DFT results

compound	case	theory	remark	molecular E_ads, negative for exothermic adsorption [eV]
Mo(110), with half a layer of O in threefold hollows (2×1)	bis(ethylcyclopentadienyl)ruthenium adsorbed, 1.12 nm² cell	rev-vdW-DF2//r2SCAN+rVV10	not checked against measurements	-0.93